acetic acid adsorbed on Pt(111), with a quarter layer of O in fcc hollows (2×2) (coverage 0.94 per nm², intact) was studied in rev-vdW-DF2 (remark: at best metastable, as a reacted form is lower in r2SCAN+rVV10), where its shortest O_ads–Pt_surf bond distance equals 2.21 Å.